{"formula": "ordered SbSe₀.₅S₁.₅", "sg": "Cm", "xc": "PET-MAD-S 1.6+D3(BJ) (machine-learned potential)", "bulk modulus [GPa]": 26}
{"formula": "Al1 Cu1 Hg2 Se4", "sg": "I4̄2m", "xc": "PET-OMat-S (machine-learned potential)", "bulk modulus [GPa]": 51}
{"formula": "Cu2 Ni1 Ta1", "sg": "P4mm", "xc": "HSE06", "bulk modulus [GPa]": 164}
{"formula": "Ge1 Hf2 O8 Sn1", "sg": "Cmmm", "xc": "PBEsol", "bulk modulus [GPa]": 217}